Q: What does MACE-MPA-0 (machine-learned potential) give for InO₃Sc (space group C2/m, No. 12) (remark: without LO-TO splitting)?
A: The highest zone-center phonon frequency is 617 cm⁻¹.

Task: estimate the PBEsol result for a two-dimensional (2D) nanosheet of BiInSe₃ (remark: without LO-TO splitting).
Answer: highest zone-center phonon frequency 197 cm⁻¹